Simulation summary

| Compound | Symmetry | Case | Method | Remark | Work function Φ [eV] | expt. |
|---|---|---|---|---|---|---|
| Ru4GeSi3 (110) | P4/mmm, #123 | 10.4 Å film | r2SCAN | - | 4.87 | - |
| Pd4Au5 (100) | I4/mmm, #139 | 12.8 Å film | r2SCAN | - | 4.90 | - |
| CoPtCuAl5 | - | (110) film, about 8 Å thick, with Ti for the outermost Al | r2SCAN | - | 4.32 | - |
| Cs2IrCl4Br2 | I4/mmm | (101) surface, 11.9 Å film | LDA | - | 5.79 | - |
| Ta2W3 | R-3m | (11-20) surface, 9.0 Å film | PBEsol | - | 4.79 | - |
| Rh2In2Sn | P-3m1 | (10-10) surface, 11.5 Å film | r²SCAN+SOC | - | 4.50 | - |
| Ba5Ca (10-10) | P-62m, #189 | 19.1 Å film | r²SCAN+SOC | doubtful: the cells may differ in a second way, such as a distortion that only some of them made, so their differences needn't come from the stated change | 2.29 | - |
| RhNi3Se8 | P-3m1, #164 | ultrathin sheet, 1 layer | rVV10 | - | 5.45 | - |
| Hf3VS2Se6 | Cm, #8 | ultrathin sheet, 2 layers | HISS | doubtful: this k-mesh is coarse for a metal | 6.33 | - |
| Mo2Al (10-11) | P-3m1, #164 | 11.0 Å film | LDA | - | 4.17 | - |
| Mn2Fe (100) | C2/m, #12 | 4.3 Å film | HSE06 | - | 4.62 | - |
| NiAs-type cobalt(II) sulfide (10-10) | - | 8.6 Å film | r²SCAN+rVV10 | - | 5.34 | CoS (P63/mmc): work function 4.21 eV (powder, UPS) |
| orthorhombic copper germanide (001) | - | 13.5 Å film | r²SCAN+SOC | - | 4.60 | Cu3Ge (ε1, orthorhombic, Pmmn): work function 4.47 eV (film, epitaxial on c-plane sapphire, average, calibrated against HOPG, KPFM) |
| CaYRhGa (010) | Amm2, #38 | 6.0 Å film | HSE06 | - | 3.43 | - |
| Sc4ZrN4 (101) | I4/m, #87 | 11.4 Å film | HISS | - | 2.81 | - |
| AuAl (001) | P4/nmm, #129 | 10.5 Å film | r²SCAN+SOC | doubtful | 4.30 | - |